Calculated properties

Task: estimate the r2SCAN result for an O atom (bonded to 3 In; 3.63 Å from the defect) at an O vacancy holding two H (charge +2; as one H on metal and a hydroxyl; the missing O was bonded to 3 In and 1 Ga; nearest metals In at 2.1 Å, Ga at 2.2 Å, In at 2.2 Å, In at 2.5 Å and In at 3.4 Å) in amorphous indium gallium oxide with an atomic In:Ga ratio of 3:1 (remark: not checked against measurements; a learned potential made the glass; without the cell's charged background, about 0.2 eV higher per unit of positive charge; with the core hole its sign may differ).
Answer: initial-state O 1s core-level binding energy shift relative to the O average in the defect-free film -0.31 eV and ΔE_B(O 1s, initial state) with respect to the same site in the defect-free cell 0.01 eV

Task: estimate the r2SCAN result for interstitial Na in amorphous Ru50Zr50 (initially placed in the largest voids and relaxed, averaged over sites) (remark: not checked against measurements; a learned potential made the glass).
Answer: dissolution energy relative to bulk Na 1.93 eV and E_sol at the TS of the minimum-barrier hop (vs. bulk Na) 3.35 eV

Q: What does a mean-field microkinetic model on rev-vdW-DF2 (worse than guessing on published processes) give for thermal ALD of Ru on Ru(0001) from Ru3(CO)12, then CH3OH (doses: 10 Pa for 2 s then 100 Pa for 10 s, with 5 s purges) (remark: this model missed its lab check; the model has no sink for the precursor's carbon, so any that stays limits growth; unlimited, CVD-like growth from an endless supply of gas, with solid C favoured)?
A: The net number of Ru atoms deposited per unit area per cycle at 300 °C is 87000 atoms/nm².

Q: What does r2SCAN+rVV10 give for a parallel bilayer of MoSi2N4 with its upper layer shifted 5/12 of the cell's long diagonal from AbBcBbA AbBcBbA stacking (at +4% biaxial strain, sites lettered from the bottom, anions in capitals, AbBcBbA BcCaCcB is at 1/3) (remark: not checked against measurements)?
A: The stacking energy relative to AbBcBbA BcCaCcB is 9.53 meV per unit cell, the van der Waals gap (distance between facing atomic planes) is 3.023 angstrom and the dipole potential step (upper vacuum relative to lower vacuum) is 132.5 mV.

Task: estimate the B3LYP-D4/C-PCM result for the first transition state in the aqueous cleavage of the Si-As bond of SiF3-AsH2 (a cluster model of arsenic-doped silicon) by HF (3 further explicit waters, etchant at 1 mol/L, associative path; at this point: Si-F forms and H transfer).
Answer: r(Si–As_leaving) 2.345 angstrom, imag. freq. (abs. value) 140 cm-1, bond-forming Si–F distance 2.430 angstrom and ∠(forming bond, bond to LG) 78 °

Task: estimate the HSE06 result for the Nb_Ba defect in rhombohedral BTO.
Answer: nearest-neighbor Nb-O distance (charge state +3) 1.91 angstrom, off-center displacement of Nb (charge state +3) 1.04 angstrom, nearest-neighbor Nb-O distance (charge state +2) 1.96 angstrom, off-center displacement of Nb (charge state +2) 0.99 angstrom, nearest-neighbor Nb-O distance (charge state +1) 1.96 angstrom and off-center displacement of Nb (charge state +1) 1.10 angstrom

Task: estimate the LAK ΔSCF on r2SCAN geometries result for an In atom (with a share of the trapped electrons; neighbours O at 2.17, 2.19, 2.24 and 2.30 Å; nearest metal In at 2.86 Å; 5.88 Å from the defect) at interstitial H (charge -1; as a hydroxyl; nearest metals In at 2.6 Å, In at 2.6 Å, In at 2.8 Å, In at 2.9 Å and In at 3.3 Å) in amorphous indium gallium oxide with an atomic In:Ga ratio of 2:1 (remark: not checked against measurements; a learned potential made the glass; metals trap two of the electrons, and in HSE06 such forms are almost never as stable as charge +1; without the cell's charged background, about 0.2 eV higher per unit of positive charge).
Answer: In 3d BE shift vs. mean In BE of the defect-free film -0.41 eV

Q: What does r2SCAN give for an In atom (neighbours O at 2.09, 2.09, 2.14, 2.18 and 2.21 Å; nearest metal Ga at 3.25 Å; 2.48 Å from the defect) at interstitial H (charge +1; as a hydroxyl; nearest metals Zn at 2.4 Å, In at 2.5 Å, Zn at 2.6 Å, Ga at 2.8 Å and Zn at 3.5 Å) in amorphous In-Ga-Zn-O (In:Ga:Zn = 1:3:2) (remark: not checked against measurements; a learned potential made the glass; without the cell's charged background, about 0.2 eV higher per unit of positive charge; with the core hole its sign may differ)?
A: The initial-state In 1s core-level binding energy shift relative to the In average in the defect-free film is 0.38 eV and the ΔE_B(In 1s, initial state) with respect to the same site in the defect-free cell is 0.63 eV.

Task: estimate the optB88-vdW//rev-vdW-DF2 result for the reaction Al(acac)(CH3)* → Al(acac)* + CH3* on Rh(100) (acac: acetylacetonate) (remark: the same calculation in rev-vdW-DF2 missed its lab check).
Answer: barrier height from the adsorbed reactant to the transition state 0.84 eV

Task: estimate the PBEsol ΔSCF on r2SCAN+rVV10 geometries result for an O atom (in C5H7O2; bonded to C, and to 2 Y of the surface) of reacted acetylacetone (enol) (split into C5H7O2 (on Y) and H (on O)) on fluorinated bixbyite Y2O3(111) surface (3.1 bridging F/nm²) (surface concentration Γ = 0.52 nm⁻²) (remark: not checked against measurements; other products may be lower).
Answer: shift in oxygen 1s binding energy from that of oxygen bonded to carbon in acetylacetone vapor -0.76 eV

Q: What does r2SCAN+rVV10 give for tungsten disulfide (P6_3/mmc, no. 194) (2H, relaxed (pure) shear in the (0001)[1-100] system)?
A: The volume strain ε_V under 1.4% applied shear strain is 0.0 %, the volume strain ε_V under 2.4% applied shear strain is 0.1 %, the volume strain ε_V under 3% applied shear strain is 0.2 %, the volume strain ε_V under 3.5% applied shear strain is 0.3 %, the volume strain ε_V under 4.4% applied shear strain is 0.4 % and the volume strain ε_V under 5.2% applied shear strain is 0.6 %.

Task: estimate the r2SCAN result for an O atom (bonded to 4 Zn; 3.38 Å from the defect) at an O vacancy (charge 0; the missing O was bonded to 4 Zn; nearest metals Zn at 1.5 Å, Zn at 1.6 Å, Zn at 1.9 Å, Zn at 2.2 Å and Zn at 3.1 Å) in amorphous gallium zinc oxide with an atomic Ga:Zn ratio of 1:2 (remark: such values missed their lab check; a learned potential made the glass).
Answer: ¹⁷O quadrupole coupling C_Q (eQV_zz/h) -2.73 MHz and asymmetry parameter η of the electric field gradient tensor 0.41

Task: estimate the HSE06 result for La on Zr's site in ZrSiO4 (I41/amd) (net spin 2 μB at charge +1 and 1 μB at charge 0) (remark: from an extrapolated curve; such barriers missed their lab check, and real ones can be far lower).
Answer: classical hole capture barrier at charge 0 from the configuration coordinate diagram 0.14 eV and nonradiative hole capture barrier in the Marcus approximation, charge state 0 before capture 0.18 eV

Task: estimate the PBE0-D3(BJ)/SMD//B3LYP-D4 with 12 explicit outer waters result for [Sr(NH2OH)(H2O)7]2+ = [Sr(NH2OH)(OH)(H2O)6]+ + H+ (aqueous) (ligand, in any protonation state: hydroxylamine) (remark: the same calculation in ωB97M-V/SMD missed its lab check; the method's mean absolute error on like measurements is 2.2 log units).
Answer: ionisation constant pKa at 25 °C 11.8

Q: What does HSE06 give for In_Ga-Mn_Ga in wurtzite gallium nitride (P6_3mc, no. 186) (charge +1, spin 3/2, about C1 symmetry, nucleus: Ga with 4 N at 1.93 to 1.99 Å, 3.21 Å from the atom with the most spin) (remark: the isotropic part lacks core polarization)?
A: The smallest-magnitude principal value of the ⁶⁹Ga hyperfine tensor is 21.7 MHz, the ⁶⁹Ga principal hyperfine coupling constant (second largest in magnitude) is 22.1 MHz and the principal value of A(⁶⁹Ga) with the greatest magnitude is 27.6 MHz.

Q: What does optB88-vdW on rev-vdW-DF2 geometries give for an ordered monolayer of the thiol C8H18S (R-SH → RS* + ½ H2, R = octyl) on bare Ni(111) (3.85 molecules per nm², 1 per cell) (remark: not checked against measurements; uncertain by about 0.2 μB)?
A: The adsorbate-induced shift in the spin moment of the FM slab is -0.3 μB per molecule.

Q: What does r2SCAN+rVV10 give for polar o-HfO2 with 12.5% of the cations replaced by La and 3.12% of the O sites left vacant as compensation ((111) film, ε_xx = ε_yy = 0%, single SQS cell (Hf28La4O62), lowest unconstrained switching pathway found, 32 f.u. switched) (remark: not checked against measurements)?
A: The ferroelectric switching barrier is 101.6 meV per formula unit.

Q: What does r2SCAN with half a core hole give for an O atom (neighbours In at 1.97 Å (which has 4 O), Zn at 2.01 Å (4 O), In at 2.07 Å (5 O)) in reduced-density amorphous InGaZnO4 (ρ = 5.24 g cm⁻³) (defect-free quenched configuration #7, spectral broadening 1 eV, measured ZnO peak used as the energy calibration standard) (remark: not checked against measurements; a learned potential made the glass)?
A: The O K-edge XANES peak height (absolute cross section, peak 1 of 3) is 0.76 Mb, the O K-edge absorption cross section at the 2nd of 3 peaks is 0.85 Mb and the O K-edge XAS peak height (absolute cross section, 3rd of 3 peaks) is 0.52 Mb.

Q: What does PBEsol at r2SCAN's lattice give for Al on Sc's site next to interstitial H in cubic Sc2O3 (Ia-3) (charge +1, C1 symmetry, local vibrational mode: the 3rd highest of 3, a bend or wag of H across its bond to O)?
A: The vibrational frequency in the harmonic approximation is 884 cm-1.

Q: What does r2SCAN give for the Σ5 (310)[001] symmetric tilt coincidence-site-lattice boundary in CsCl-type IrAl with Mo occupying the Ir site (A = 0.85 nm² per solute) (remark: not checked against measurements)?
A: The Δ(2γ_int) per solute atom in the Rice-Wang model, solute at its most stable site on either fracture surface (negative = embrittling) is 0.61 eV, the change in work of separation per unit area (solute at its most stable site on either fracture surface) is 0.11 J/m2 and the ΔE_seg,surf vs substitutional site in bulk IrAl, most stable site on either fracture surface, negative if bound is 0.58 eV.

Q: What does DLPNO-CCSD(T)/CBS//B3LYP-D4 plus ωB97M-V/SMD solvation give for the aqueous reaction S(O)2(OH)(OOH) + H16Si10 (SMILES [SiH2]1[SiH]2[SiH2][SiH]3[SiH2][SiH]1[SiH2][SiH]([SiH2]2)[SiH2]3) → H16OSi10 (SMILES O1[SiH2][SiH]2[SiH2][SiH]3[SiH2][SiH]1[SiH2][SiH]([SiH2]2)[SiH2]3) + H2SO4 (1 M undissociated species in pure water, implicit solvent only) (remark: checked against only a few measurements)?
A: The reaction Gibbs energy Δ_rG at 25 °C is -488.1 kJ mol⁻¹.

Task: estimate the r2SCAN+rVV10 result for the band of the umbrella of CH3 bonded to C (the higher in wavenumber of 2 such; 2 modes per cell) at the reacting site after the step Ru(dmbd)(CO)3 → Ru(dmbd)(CO)2* + CO* (dmbd = 2,3-dimethylbutadiene) on clean Mo(110) surface (cell area 1.1 nm²) (remark: such values missed their lab check in r2SCAN+rVV10; the product may have lower forms).
Answer: lowest harmonic frequency in the band 1392 cm-1 and harmonic vibrational frequency of the band's highest mode 1397 cm-1

Task: estimate the LC-ωPBE-D3(BJ)/SMD//B3LYP-D4 result for the GeH(OH)2-GeH3 germanium cluster model with its Ge-Ge bond oxidized by H2O2 and F⁻ in aqueous solution (+3 explicit H2O, [preassociated etchant] = 1 M, stepwise oxidation) (remark: this method missed its lab check).
Answer: ΔG of the reactant complex vs. separated reactants (25 °C) 18.3 kJ mol⁻¹, G_rel of the 1st TS (Ge–O formation with 2-fold H transfer, 25 °C, separated reactants as reference) 73.3 kJ mol⁻¹, G(adduct intermediate) − G(separated reactants) at 25 °C 61.0 kJ mol⁻¹, relative Gibbs energy of TS2 at 25 °C (forming Ge-O, breaking Ge-Ge and O-O, transferring H, separated reactants = 0) 153.8 kJ mol⁻¹ and Gibbs free energy change from the separated reactants to the product complex at 25 °C -368.1 kJ mol⁻¹

Task: estimate the r2SCAN+rVV10 result for the reaction Si2H6(g) → SiH3* + SiH3* (dissociative adsorption; SiH3 goes to the In atom and SiH3 to the P atom) at two bonded surface atoms (bare In and bare P) on clean (2×2)-reconstructed InP(111)A surface (1.80 nm² surface cell) (remark: this method missed its lab check on barriers).
Answer: forward reaction barrier from the adsorbed state 1.34 eV, energy of the transition state above the separated reactants 0.94 eV, barrier for the reverse reaction 1.45 eV and overall energy barrier (largest rise from any state to a later one) 1.34 eV